a free-standing 12-cation-layer (11-20) slab of hexagonal P-3m1 La₂O₃ (clean slab, indexed to a 3.9 × 3.9 × 6.1 Å bulk cell) was studied in r2SCAN+rVV10 (remark: not checked against measurements), where its average cation Bader charge in cation layer 1 from the surface (averaged over both surfaces) equals 2.03 e, its average cation Bader charge in cation layer 2 from the surface (averaged over both surfaces) equals 2.08 e, its average cation Bader charge in cation layer 3 from the surface (averaged over both surfaces) equals 2.08 e, its average cation Bader charge in cation layer 4 from the surface (averaged over both surfaces) equals 2.08 e, its average cation Bader charge in cation layer 5 from the surface (averaged over both surfaces) equals 2.08 e and its average cation Bader charge in cation layer 6 from the surface (averaged over both surfaces) equals 2.08 e.
Within r2SCAN+rVV10, an unsupported ultrathin film of rutile-phase GeO₂ (P42/mnm) consisting of 6 cation planes parallel to (101) (1 O per face swapped for 2 F each, both faces, 2×1 cell of area 46 Å²) (remark: not checked against measurements) is found to have an average cation Bader charge in cation layer 1 from the surface (averaged over both surfaces) of 2.51 e, an average cation Bader charge in cation layer 2 from the surface (averaged over both surfaces) of 2.59 e and an average cation Bader charge in cation layer 3 from the surface (averaged over both surfaces) of 2.59 e.